First-principles data

| Crystal | Case | Functional | Remark | Result |
|---|---|---|---|---|
| α-quartz SiO2(10-10) with 7.6 vicinal OH/nm² | surface O atom (bonded to H and Si, and to Al of the adsorbate; donating an H bond to O; level with the adsorbate-free surface's top heavy atom) beside intact adsorbed AlMe3, areal coverage of 0.76 per square nanometer | r²SCAN ΔSCF on r²SCAN+rVV10 geometries | its lab check passed, but had no case like this | O 1s BE (vs. E_vac of the adsorbate-free surface, one-point calibration to experiment) 538.90 eV; ΔBE(O 1s) vs. the substrate peak 0.78 eV; initial-state term of ΔE_B(O 1s) relative to the substrate line 0.63 eV; core-hole screening contribution to the O 1s BE shift relative to the substrate signal 0.15 eV |
| hydroxylated m-HfO2(001) slab with 7.6 bridge-bonded OH per nm² of surface | O atom (bonded to C, and to Hf of the surface; accepting an H bond from O) of intact adsorbed hexafluoroacetylacetone (enol), areal coverage of 0.95 per square nanometer | PBEsol ΔSCF on r²SCAN+rVV10 geometries | its lab check passed, but had no case like this; at best metastable, as a reacted form is lower | O 1s BE (vs. E_vac of the adsorbate-free surface, one-point calibration to experiment) 536.59 eV; ΔBE(O 1s) vs. the substrate peak 1.19 eV |